First-principles data

hexagonal La₂Ti₄O₁₁ in P6₃ / DFT (r2SCAN) / density: 5.50 g/cm³ / energy above competing phases: 103 meV/atom / cohesive energy: 6.84 eV/atom
cubic La₃Ag₃Bi₄ in I-43d / r2SCAN+rVV10 / bulk modulus: 66 GPa